First-principles data

* trigonal zirconium ditelluride (ZrTe2) (P-3m1), 2D sheet, 2-layer stack: PBE+D3(BJ) D(E) averaged from about 0.2 eV below to about 0.2 eV above EF 0.321 states/eV per atom